Calculated properties

Task: estimate the DFT (r2SCAN) result for Chevrel-phase ZnMo6Se8.
Answer: volume per atom 21 Å3/atom